We ran r2SCAN+D3(BJ)-ATM on tetragonal Ga2CuPd4Sc [P4/mmm] and found that its formation energy is -0.67 eV per atom.
We ran HSE06 on tetragonal Al2Ga2In3Sb7 [I-4m2] and found that its calculated band gap is 0.78 eV.
We ran r2SCAN on tetragonal InNiCu2 [P4/mmm] and found that its volume is 13.3 Å³ per atom.
When tetragonal Ru4Nb5Hf3 [I4/mmm] (uniaxial strain ε = +1% along [001]) is calculated with r2SCAN+D3(BJ)-ATM+SOC, the calculated band gap is 0.00 eV.
We ran mBEEF on tetragonal PtZrBa [P4/nmm] and found that its calculated band gap is 0.00 eV.
When SrMgSn2Al [I-4m2] is calculated with PBEsol, the phonon-limited resistivity at 300 K is 33.3 μΩ cm.
When rhombohedral InSc2S [R3m] is calculated with MACE-MPA-0 (machine-learned potential), the volume is 21.1 Å³ per atom.
When GeClBr [C2/m] is calculated with vdW-DF2 (remark: without LO-TO splitting), the highest zone-center phonon is 225 cm⁻¹.
We ran r2SCAN+D3(BJ) on La2InSbTe6 [Cm] and found that its density is 5.755 g/cm³, its mean distance to the nearest neighbour is 2.991 Å, its lattice constant a is 21.47 Å, its lattice constant b is 4.410 Å, its lattice constant c is 7.867 Å and its β of the conventional cell is 97.48 °.
When cubic antiperovskite Ca3GeO [Pm-3m] (at 2 GPa) is calculated with r2SCAN (remark: without LO-TO splitting), the highest zone-center phonon is 370 cm⁻¹.
When Mg2Pt2Ga [C2/m] is calculated with r2SCAN+rVV10, the density of states within about 0.4 eV of the Fermi level is 0.304 states/eV per atom.
When triclinic AuIn2ScO6 [P-1] is calculated with PBEsol, the lowest optical phonon at the zone centre (negative if imaginary) is 101.2 cm⁻¹, the mean electronic relative permittivity is 5.998 and the long-wavelength refractive index (mean over directions) is 2.449.